First-principles data

* tetragonal AuC$_2$K (110) surface (P4/mmm), 14.9 Å thin film: hybrid DFT (HSE06) E$_{vac}$ − E$_{CBM}$ 2.75 eV
* monoclinic BNiRh$_2$Y (P2/m), $\mathrm{Ag_{Ni}}$ defect, 1-in-6 replacement: DFT (r2SCAN) density of states within about 0.4 eV of the Fermi energy 0.279 states/eV per atom